{"formula": "ZrBe2", "sg": "P6/mmm", "xc": "r2SCAN+rVV10", "density ρ [g/cm³]": 4.45, "E_compound − E_competing phases [meV/atom]": 25, "cohesion energy [eV/atom]": 4.77, "electronic DOS g(E_F) [per eV per atom]": 0.56, "experimental value": "density = 4.429 g/cm³ (X-ray density)"}